Computed values

Ag6CaF12 (P-1, #2) | r2SCAN shifted to the HSE06 gap | calculated onset energy in excess of the band gap E_g 0.01 eV | photon energy at which the direct absorption coefficient reaches 10 μm⁻¹ 1.66 eV | direct absorption coefficient at 589 nm 35 per μm | maximum theoretical PV efficiency for a 0.5-micrometer-thick absorber (direct absorption only) 29.9 %
Mg5EuAs4 (P-3m1, #164) | r2SCAN+U | Curie temperature (Tc) 7.6 K | T_MFA 16 K | T_CW 16 K | magnon bandwidth 1.7 meV
Hg2Cs3Br5Cl2 (I4/mmm, #139) | r2SCAN+rVV10 | electric field gradient V_zz at Hg -5.44 ×10²¹ V/m² | (V_xx − V_yy)/V_zz at the Hg site 0.00 | size of the Hg NMR quadrupolar coupling C_Q 50.9 MHz | max. NQR freq. (Hg) 25.5 MHz
VCr2S4 (C2/m, #12) | r2SCAN with spin–orbit coupling | μ_orb of Cr (spins ∥ [0.08 0.34 1]) -0.014 μB | μ_orb of V (spins ∥ [0.08 0.34 1]) -0.019 μB | μ_orb of Cr (spins ∥ [0.11 1 −0.05]) -0.014 μB | μ_orb of V (spins ∥ [0.11 1 −0.05]) -0.020 μB
HfLi2O3 (C2/c, #15), Al-for-Hf substitution, under the most favorable growth conditions for the defect | r2SCAN with HSE06 band edges | formation energy with the Fermi level at midgap -0.09 eV
LaIrAuGe2 (P4/nmm) | DFT (r2SCAN) | electric field gradient V_zz at Ir 1.57 ×10²¹ V/m² | (V_xx − V_yy)/V_zz at the Ir site 0.00
VPd5 (Cmmm) | DFT (r2SCAN) | T_CW 219 K
RhNi2Co (I4/mmm, #139) | r2SCAN with spin–orbit coupling | μ_orb of Rh (spins ∥ c) 0.072 μB | Rh orbital moment for magnetization along the a axis 0.069 μB
VC10N2H8F3 (I222, #23) | r2SCAN+rVV10 shifted to the HSE06 gap | Abbe number (ν_d) 11
Ba6RhP (R-3) | DFT (r2SCAN) | maximum ρλ over the transport axes 114 ×10⁻¹⁶ Ω m²
Zn4Pt5Co (P4/mmm, #123) | DFT (r2SCAN) | spin polarization at the Fermi level -18 %
I4mm BaSrTi2O6(110) [perovskite (100)] on R-3m TlBiS2(01-12) | r2SCAN+rVV10 with HSE06 band edges (remark: this method missed its lab check) | conduction-band offset (BaSrTi2O6 minus TlBiS2) 0.52 eV
MnCoP2O7 (P1, #1) | r2SCAN+U | vibrational contribution to the entropy at 50 K 11 J/(mol K)
MnN (P63/mmc, #194) | DFT (r2SCAN) | avg. Bader vol. (Mn) 9.0 Å^3 | avg. Bader vol. (N) 12.4 Å^3
OsYbF6 (Fm-3m, #225), 189Os Mössbauer spectrum | DFT (r2SCAN) | Os Mössbauer quadrupole coupling constant e²qQ -22.27 mm/s | electric field gradient V_zz at Os -31.3 ×10²¹ V/m² | (V_xx − V_yy)/V_zz at the Os site 0.78
MnSr2Br6 (P21/c, #14) | r2SCAN with spin–orbit coupling | μ_orb of Mn (spins ∥ [1 0 0.12]) 0.014 μB | orbital magnetic moment of manganese with spins along the b axis 0.014 μB